{"compound": "TiCoSi", "space_group": "Pnma", "system": "at 2 GPa", "method": "r2SCAN", "longest distance from Si to its first shell of neighbours [Å]": 2.613, "change in volume [%]": -1.008}
{"compound": "Y2NOCl", "space_group": "P3m1", "method": "r2SCAN", "bulk modulus [GPa]": 85}
{"compound": "SiSe2", "space_group": "Fd-3m", "method": "HSEsol", "computed band gap [eV]": 0.00, "measured": "SiSe2 (phase not stated): band gap 2.4 eV"}
{"compound": "Ta3Zr2Fe2", "space_group": "C2/m", "system": "biaxially strained by -2.4% in the (001) plane", "method": "PET-OMAD-S (machine-learned potential)", "volume [Å³ per atom]": 16.6}
{"compound": "ThSi2-type YSi2", "method": "TM", "density of states within about 0.2 eV of the Fermi level [states/eV per atom]": 0.423}
{"compound": "PtAu4Cu3", "space_group": "Pmmm", "method": "EAM (force field)", "remark": "without LO-TO splitting", "highest zone-center phonon frequency [cm⁻¹]": 190}
{"compound": "K3TeF", "space_group": "Pm-3m", "method": "HSE06@PBE", "computed smallest direct gap [eV]": 3.300}
{"compound": "AlGaS2Te", "space_group": "Pmm2", "method": "r2SCAN", "hole mass (harmonic mean over directions) [m_e]": 1.927}